First-principles data

Cu3Ba2LuO6 [P4/mmm], neutral lutetium self-interstitial (Lu_i), 48 atoms per supercell by PBEsol → density of states within about 0.4 eV of the Fermi level 0.174 states/eV per atom